ordered AgCd1.5Hg0.5AlS4 in Pm
functional: hybrid DFT (HSE06)
computed electronic band gap: 1.89 eV

Ti4C2PSe in P-6m2
functional: r2SCAN+SOC
DOS within ~0.2 eV of EF: 0.395 states/eV per atom

ordered Ga0.5Al0.5P0.75As0.25 (11-20) surface in P3m1, 3.9 Å film
functional: r2SCAN+D4
E_surf: 0.80 J/m²

ordered Mg0.5Zn0.5Se in Pmn2_1
functional: SevenNet-0 (machine-learned potential)
compression modulus: 52 GPa

dittmarite-type KH2CoPO5
functional: hybrid DFT (HSE06)
computed maximum bandgap in the neighbourhood of the Fermi energy: 4.542 eV
computed HOMO-LUMO energy gap ΔEHL: 4.542 eV
highest spin moment of any atom: 2.712 μB

CuNiTa in P-6m2
functional: hybrid DFT (HSE06)
computed electronic band gap: 0.00 eV

barium vanadium sulfide (BaVS3) in C222_1, (110)-oriented surface, 11.4 Å film
functional: hybrid DFT (HSE06)
net spin moment: 0.20 μB per atom

PdPt8, (110) surface slab, about 12 Å thick ({100} on the underlying cubic axes), with Ir for the outermost Pt
functional: DFT (r2SCAN)
DOS within ~0.2 eV of EF: 1.392 states/eV per atom